Calculated properties

bare Si(111), with adatoms and rest atoms (2×2), S atom (bonded to H and C, and to Si of the surface) of intact adsorbed EtSH, 0.65 nm⁻² coverage by r²SCAN ΔSCF on r²SCAN+rVV10 geometries (remark: not checked against measurements; the real surface's full reconstruction is left out; at best metastable, as a reacted form is lower; less sure, as electrons probably drifted into a level that the hole pulls down) -> S 2p3/2 binding energy shift vs. S bound to H and C in gaseous EtSH 0.28 eV, final-state (screening) part of the S 2p3/2 shift (relative to S bonded to H and C in gaseous EtSH) -2.54 eV